Calculated properties

With r2SCAN+rVV10, we obtain for the reaction O-H* + SiMe3(NMe2) → O-SiMe3* + HNMe2 (SiMe3(NMe2) = (dimethylamino)trimethylsilane) on hydroxylated wurtzite ZnO(0001), with 5.6 bridging OH per nm² (1.08 nm² cell) (remark: not checked against measurements; the polar slab has an unscreened field) a reaction energy (from the separated reactants to the adsorbed products) of -1.50 eV, a reaction energy (from the separated reactants to the separated products) of -0.90 eV, a reaction energy (from the separated reactants to the separated products, with the surface annealed) of -1.03 eV and a desorption energy of the gaseous product of 0.60 eV. With rev-vdW-DF2, we obtain for CH2C(C)C(CH2)O adsorbed on Ru(10-11) a net Bader charge on the adsorbate of -1.37 e, a work function change on adsorption (one adsorbate per 0.93 nm²) of -0.47 eV and a highest harmonic wavenumber of the adsorbate of 3021 cm-1. With r2SCAN+rVV10, we obtain for the band of the bend of OH bonded to two Hf (the highest in wavenumber of 5 such; one mode per cell) at the reacting site after the step O-H* + HfCl4 → O-HfCl3* + HCl on hydroxylated monoclinic HfO2(-111) slab carrying 2.3 bridging and 2.3 terminal OH groups per square nanometer (1.3 nm² supercell) (remark: such values missed their lab check in r2SCAN+rVV10; the product may have lower forms) a harmonic wavenumber of 1093 cm-1 and a harmonic wavenumber with D in place of H of 792 cm-1. With transition-state theory on optB88-vdW//r2SCAN+rVV10, we obtain for diethylzinc adsorbed on a full inhibitor layer of (dimethylamino)trimethylsilane (bound by SiMe3(NMe2) → SiC5H14N* + ½ H2; 2.0 per nm²), less one molecule per cell, on clean Mo(110) (1.54 nm² surface unit cell) (remark: not checked against measurements; with estimated vibrations) a Arrhenius activation energy of molecular desorption (250 °C) of 1.81 eV, a log10 of the rate constant of molecular desorption in s⁻¹ (150 °C) of -3.8, a log10 of the rate constant of molecular desorption in s⁻¹ (250 °C) of 0.4 and a log10 of the rate constant of molecular desorption in s⁻¹ (350 °C) of 3.1. Calculations on interstitial H in amorphous InGaZnO4 (cooled at 3 K/ps) (charge +1, as a hydroxyl whose O is bonded to Zn at 1.97 Å, Zn at 1.99 Å, with the next O 2.03 Å from H) with r2SCAN (remark: a learned potential made the glass; this method's wavenumbers just missed their lab check) yield a harmonic O-H stretch wavenumber of 3597 cm-1, a O-H bond length of 0.972 Å and a Bader charge of H of 0.58 e. Calculations on the etch step (*O)3Hf(OH) + HF(g) + H2O(g) → (*O)3HfF + H2O(g) + H2O(g) (HF replacing OH, with H2O as the proton's relay; Hf in place of the reacting Si atom) on hydroxylated (101) face of α-cristobalite (SiO2) bearing 4.9 Q³ silanols per nm² (1.63 nm² supercell) with RPBE//r2SCAN+rVV10 (remark: not checked against measurements; a lower adsorbed state, with the proton already passed, may exist) yield a co-adsorption energy of both molecules before reaction (negative if bound) of -0.97 eV. With PBEsol ΔSCF on r2SCAN+rVV10 geometries, we obtain for a surface Si atom (bonded to 3 Si, and to Si of the adsorbate; 1.8 Å below the adsorbate-free surface's top heavy atom) beside reacted Si2H6 (split into ClH3Si (with Cl from the slab, with no bond to the surface) and SiH3 (on Si)) on dimerized Si(100) (2×1) with a monolayer of Cl, one on each dimer atom (adsorbate coverage of 0.85 per nm²) (remark: its lab check passed, but had no case like this; other products may be lower) a core-level Si 2p3/2 binding energy (from the vacuum level of the adsorbate-free surface, calibrated to one measured line) of 105.00 eV and a core-level Si 2p3/2 binding-energy shift (relative to the substrate's own line) of -0.01 eV. Calculations on the reaction O-H* + SiMe3(NMe2) → O-SiMe3* + HNMe2 (first ligand exchange) on hydroxylated α-Al2O3(1-102), with 4.1 terminal OH and 4.1 bridging OH per nm² (surface cell area 1.22 nm²) with HSE06-D3(BJ)//r2SCAN+rVV10 (remark: r2SCAN+rVV10 missed its lab check on barriers; other bonds change too; the saddle may be that of another motion) yield an activation barrier (from the adsorbed state) of 0.28 eV, a transition-state energy (relative to the separated reactants) of -0.66 eV, a reverse barrier (from the adsorbed products) of 1.03 eV and an overall barrier (largest rise from any state to a later one, desorption included) of 0.58 eV. Calculations on Ca/Ge co-substituted wurtzite GaN with cation-site fractions of 25% Ca and 25% Ge (zero stress, single Ga24Ca12Ge12N48 SQS, monodomain state) with PBEsol (remark: the same calculation in r2SCAN+rVV10 missed its lab check) yield a piezoelectric constant d33 of 7.9 pm/V, a piezoelectric constant d31 of -3.6 pm/V, a piezoelectric constant d15 of -3.7 pm/V and a piezoelectric constant d33,f of a clamped film (along c) of 4.78 pm/V. Calculations on the reaction [C4H9S]* + Ru(EtCp)(dmpd) → dmpd* + [C4H9S]Ru(EtCp) (Ru(EtCp)(dmpd) = (2,4-dimethylpentadienyl)(ethylcyclopentadienyl)ruthenium) at a full inhibitor layer of butanethiol (bound by BuSH → C4H9S* + ½ H2; 5.6 per nm²), less one molecule per cell, on TiN (100), bare (1.78 nm² surface unit cell, gas-phase pressure of 10 Pa) with transition-state theory on optB88-vdW//r2SCAN+rVV10 (remark: not checked against measurements; from a constrained structure, not a true saddle; the reference layer relaxed to a lower form; with estimated vibrations) yield a log10 of the reaction probability per collision (250 °C) of -55.0. With RPBE at r2SCAN's lattice, we obtain for a Mg-on-Si substitution next to a C-on-Si substitution in β-Si3N4 (charge 0, C1 symmetry, local vibrational mode: the 2nd highest of 4 found about its light atoms) (remark: further local modes may be missing) a harmonic wavenumber of 1211 cm-1. Calculations on the reaction 2 Ni(tmeda)Cl2(g) + 4 SiHCl3(g) → Ni2Si(s) + 2 tmeda(g) + 3 SiCl4(g) + 4 HCl(g) (tmeda: tetramethylethylenediamine) with CCSD(T) with measured sublimation enthalpies and rev-vdW-DF2's formation energy of the solid yield a reaction enthalpy at 298 K of 1.21 eV.